a (311)-oriented CoCu₂ surface (space group Fm3̄m, #225) (6.6 Å film) was studied in DFT-PBEsol, where its magnetic moment equals 0.59 μB/atom.
Within DFT-r2SCAN, a (110)-oriented slab of Au₅Ag (about 8 Å thick ({210} on the underlying cubic axes), with Ni for the outermost Au) is found to have a magnetic moment of 0.19 μB/atom.
Within DFT-PBE, a (110)-oriented IrNi₂Au surface (space group Pmmm, #47) (8.7 Å film) (remark: doubtful) is found to have a magnetic moment of 0.33 μB/atom.
Within RPBE, the (110) surface of bcc Fe (space group Im-3m) (7.9 Å film) is found to have a magnetic moment of 2.41 μB/atom.
A (001)-oriented slab of FeSi (about 9 Å thick, with Ru for the outermost Fe) was studied in DFT-PBE, where its magnetic moment equals 0.23 μB/atom.
In experiments on Ni (Fm-3m), the saturation moment per atom is 0.6 μB (fcc). Within DFT-r2SCAN, Ni is found to have a magnetic moment of 0.72 μB/atom.
Within DFT-PBE, a (001)-oriented Fe₂Co₃ surface (space group I4/mmm, #139) (14.2 Å film) is found to have a magnetic moment of 2.11 μB/atom.
Within RPBE, PbRuO3 (space group I4/mcm) is found to have a magnetic moment of 0.24 μB/atom.